rev-vdW-DF2//r²SCAN+rVV10 predicts that SiH2(NEt2)2 adsorbed on fluorinated α-Al2O3(0001), with 15.3 bridging F per nm² (not dissociated, surface concentration 0.73E14 cm-2) (remark: not checked against measurements) has an Ead (negative values indicate attraction to the surface) of -0.48 eV. optB88-vdW//rev-vdW-DF2 predicts that SiBr2(CH3)2 adsorbed on Mo(110) (remark: the same calculation in rev-vdW-DF2 missed its lab check) has an adsorption energy, with more negative values meaning stronger binding of -1.01 eV and a formation energy referenced to gas-phase CH4, SiH4, HBr and H2 of -2.42 eV. vdW-DF2 predicts that HfI4 on H-covered Co(0001) (θ_H = 1 ML, fcc hollows) (not dissociated, surface concentration 1.19E14 cm-2) (remark: not checked against measurements) has an Ead (negative values indicate attraction to the surface) of -0.60 eV. RPA+rSE@PBEsol//r²SCAN+rVV10 gives clean Cu2O(111) with adsorbed H2O (not dissociated, surface concentration 0.81E14 cm-2) an Ead (negative values indicate attraction to the surface) of -1.19 eV. rev-vdW-DF2//r²SCAN+rVV10 predicts that acetic acid adsorbed on amorphous HfO2 with 6.7 OH per nm² (not dissociated, surface concentration 0.84E14 cm-2) (remark: not checked against measurements; one small patch, and a learned potential made the glass) has an Ead (negative values indicate attraction to the surface) of -1.14 eV. ωB97M-V//r²SCAN+rVV10 gives tricarbonyl(1,3-cyclohexadiene)ruthenium adsorbed on amorphous SiO2 with 4.1 OH per nm² (not dissociated, surface concentration 0.69E14 cm-2) (remark: the same calculation in r2SCAN+rVV10 missed its lab check; one small patch, and a learned potential made the glass; the surface is metastable, as it has a lower form) an Ead (negative values indicate attraction to the surface) of -0.96 eV. RPBE//rev-vdW-DF2 predicts that Al(hfac)(CH3)2 adsorbed on Rh(211) (hfac: hexafluoroacetylacetonate) (remark: the same calculation in rev-vdW-DF2 missed its lab check; some starts fell apart, so it may be short-lived) has an adsorption energy, with more negative values meaning stronger binding of -0.08 eV and an E_form (ref. Al(s), CH4(g), H2O(g), HF(g), H2(g)) of 10.97 eV. r²SCAN+rVV10 gives iPrOH adsorbed on hydroxylated monoclinic ZrO2(-111), with 4.5 bridging OH per nm² (not dissociated, surface concentration 0.75E14 cm-2) (remark: not checked against measurements; a bond of the surface opens) an Ead (negative values indicate attraction to the surface) of -1.40 eV. HSE06-D3//r²SCAN+rVV10 predicts that SiCl2 adsorbed on bare Ge(100), with buckled dimers (p(2×2)) (coverage 0.78 per nm², intact) (remark: the same calculation in r2SCAN+rVV10 missed its lab check) has an Ead (negative values indicate attraction to the surface) of -2.30 eV. RPBE//rev-vdW-DF2 predicts that CH3CCH adsorbed on Ni(111) (remark: the same calculation in rev-vdW-DF2 missed its lab check) has an adsorption energy, with more negative values meaning stronger binding of -1.68 eV and a formation energy relative to CH4(g) and H2(g) of 3.29 eV. rev-vdW-DF2//r²SCAN+rVV10 gives adsorbed O2 on β-Si3N4(0001) with surface densities of 6.0 nm⁻² OH and 6.0 nm⁻² NH (not dissociated, surface concentration 0.67E14 cm-2) (remark: not checked against measurements; the surface is metastable, as it has a lower form) an Ead (negative values indicate attraction to the surface) of -0.11 eV. rev-vdW-DF2 predicts that CO adsorbed on bare cubic TaN(100), distorted (coverage 0.65 per nm², intact) (remark: the same calculation in r2SCAN+rVV10 missed its lab check; the thin slab distorts; the surface is metastable, as it has a lower form; at best metastable, as a reacted form is lower in r2SCAN+rVV10; a bond of the surface opens) has an Ead (negative values indicate attraction to the surface) of -2.60 eV. ωB97M-V//r²SCAN+rVV10 predicts that atomic N on Cl/Si(111) with a single Cl bonded to each top Si atom (surface concentration 0.87E14 cm-2) (remark: not checked against measurements; a bond of the surface opens) has an Ead (negative values indicate attraction to the surface) of -3.90 eV and an adsorption energy using one-half the total energy of free N2 as the zero of 1.11 eV. RPA@PBEsol//r²SCAN+rVV10 predicts that MeOH adsorbed on bare anatase TiO2(101) (not dissociated, surface concentration 0.86E14 cm-2) has an Ead (negative values indicate attraction to the surface) of -1.02 eV. RPBE//rev-vdW-DF2 predicts that RuO4 on NH-precovered Ru(0001) (7.9 NH/nm²) (cell cross-section 1.02 nm^2) (remark: the same calculation in rev-vdW-DF2 missed its lab check on clean surfaces; the layer rearranges into a higher form than its reference, and a lower one may exist; an adsorbed state may be short-lived) has an adsorption energy, with more negative values meaning stronger binding of -1.08 eV. rev-vdW-DF2//r²SCAN+rVV10 gives aniline adsorbed on bare wurtzite ZnO(10-10) (not dissociated, surface concentration 0.75E14 cm-2) an Ead (negative values indicate attraction to the surface) of -1.66 eV.